Calculated properties

Calculations on interstitial H in amorphous Ga-Zn oxide (Ga:Zn = 1:2) (156-atom sample no. 1) with HISS + transition-state theory with r2SCAN prefactors (remark: a learned potential made the glass; the activation energy is too high, to judge by measurements) yield a lg(D / cm² s⁻¹) at 100 °C, Fermi level at E_C, with trapping at charge -1 of -20.7, a lg(D / cm² s⁻¹) at 200 °C, Fermi level at E_C, with trapping at charge -1 of -16.4, a lg(D / cm² s⁻¹) at 300 °C, Fermi level at E_C, with trapping at charge -1 of -13.5 and a lg(D / cm² s⁻¹) at 400 °C, Fermi level at E_C, with trapping at charge -1 of -11.6.
Calculations on interstitial H in a non-crystalline In-Ga-Zn mixed oxide (In:Ga:Zn = 2:1:1 by moles of metal) (171-atom sample no. 5) with r2SCAN + transition-state theory (remark: a learned potential made the glass; the activation energy is too high, to judge by measurements) yield a base-10 logarithm of the defect diffusivity in cm²/s at 100 °C in the +1 charge state of -21.5.
With DD-PBE0 + transition-state theory with r2SCAN prefactors, we obtain for H_i in a-In-Ga-O (In:Ga = 1:2) (180-atom sample no. 8) (remark: a learned potential made the glass; the activation energy is too high, to judge by measurements) a base-10 logarithm of the defect diffusivity in cm²/s at 100 °C in the +1 charge state of -22.4, a base-10 logarithm of the defect diffusivity in cm²/s at 200 °C in the +1 charge state of -17.8, a base-10 logarithm of the defect diffusivity in cm²/s at 300 °C in the +1 charge state of -14.9 and a base-10 logarithm of the defect diffusivity in cm²/s at 400 °C in the +1 charge state of -12.8.
Calculations on interstitial H in a non-crystalline In-Ga-Zn mixed oxide (In:Ga:Zn = 2:2:1 by moles of metal) (168-atom sample no. 8) with r2SCAN + transition-state theory (remark: a learned potential made the glass; the activation energy is too high, to judge by measurements) yield a base-10 logarithm of the defect diffusivity in cm²/s at 100 °C in the +1 charge state of -15.2, a base-10 logarithm of the defect diffusivity in cm²/s at 200 °C in the +1 charge state of -12.3, a base-10 logarithm of the defect diffusivity in cm²/s at 300 °C in the +1 charge state of -10.5 and a base-10 logarithm of the defect diffusivity in cm²/s at 400 °C in the +1 charge state of -9.2.
Calculations on interstitial H in a non-crystalline In-Ga-Mg mixed oxide (In:Ga:Mg = 1:1:1 by moles of metal) (154-atom sample no. 2) with HSE06 + transition-state theory with r2SCAN prefactors (remark: a learned potential made the glass; the activation energy is too high, to judge by measurements on In-Ga-Zn oxides) yield a lg(D / cm² s⁻¹) at 100 °C, Fermi level at E_C, with trapping at charge -1 of -15.1, a lg(D / cm² s⁻¹) at 200 °C, Fermi level at E_C, with trapping at charge -1 of -12.5, a lg(D / cm² s⁻¹) at 300 °C, Fermi level at E_C, with trapping at charge -1 of -10.8 and a lg(D / cm² s⁻¹) at 400 °C, Fermi level at E_C, with trapping at charge -1 of -9.7.
With HSE06 (relaxed in HSE06) + transition-state theory with r2SCAN prefactors, we obtain for H_i in a-Ga-Zn-O (Ga:Zn = 1:1) (mean over samples) (remark: a learned potential made the glass; the activation energy is too high, to judge by measurements) a base-10 logarithm of the defect diffusivity in cm²/s at 100 °C in the +1 charge state of -16.8 and a base-10 logarithm of the defect diffusivity in cm²/s at 200 °C in the +1 charge state of -13.6.
With HSE06 (relaxed in HSE06) + transition-state theory with r2SCAN prefactors, we obtain for interstitial H in a non-crystalline In-Ga-Zn mixed oxide (In:Ga:Zn = 2:1:3 by moles of metal) (162-atom sample no. 3) (remark: a learned potential made the glass; the activation energy is too high, to judge by measurements) a base-10 logarithm of the defect diffusivity in cm²/s at 100 °C in the +1 charge state of -16.4, a base-10 logarithm of the defect diffusivity in cm²/s at 200 °C in the +1 charge state of -13.2, a base-10 logarithm of the defect diffusivity in cm²/s at 300 °C in the +1 charge state of -11.0 and a base-10 logarithm of the defect diffusivity in cm²/s at 400 °C in the +1 charge state of -9.6.
With HISS + transition-state theory with r2SCAN prefactors, we obtain for O-vacancy defect in a-In-Ga-Zn-O of metal composition In:Ga:Zn = 2:1:2 (atomic) (161-atom sample no. 1) (remark: a learned potential made the glass; not checked against measurements; corrected for the glass's own relaxation) a base-10 logarithm of the defect diffusivity in cm²/s at 100 °C in the +2 charge state of -23.8, a base-10 logarithm of the defect diffusivity in cm²/s at 200 °C in the +2 charge state of -18.6, a base-10 logarithm of the defect diffusivity in cm²/s at 300 °C in the +2 charge state of -15.3 and a base-10 logarithm of the defect diffusivity in cm²/s at 400 °C in the +2 charge state of -13.0.